Crystal & Symmetry & observed & Method & Remark & Enthalpy of formation [eV atom⁻¹] \\
\hline
triclinic PtLi$_3$NaO$_4$ & P1 & - & MACE-MPA-0 (machine-learned potential) & - & -1.38 \\
beta-sodium azide & - & formation enthalpy 21.25 kJ/mol (298 K) & DFT-LDA & - & -0.32 \\
cubic Rh$_7$Si & Fm$\bar{3}$m & - & DFT (PBEsol) & - & -0.22 \\
GaAlN2 & C2/m & - & PET-OMAD-S (machine-learned potential) & - & -0.77 \\
KScNb2O6 & I-42m & - & DFT (PBEsol) & - & -2.66 \\
tetragonal BiGd$_4$SbN$_4$ & P4/mmm & - & MACE-MPA-0 (machine-learned potential) & doubtful: it relaxed to a cell whose proportions differ from the given one's by over 8% & -0.88 \\
monoclinic Na$_3$BrI$_2$ & Cc & - & r2SCAN meta-GGA & doubtful: it includes the strain energy of another functional's geometry & -1.62 \\
hexagonal Al$_3$CoY$_3$Si$_2$ & P$\bar{6}$2m & - & SevenNet-0 (machine-learned potential) & - & -0.69 \\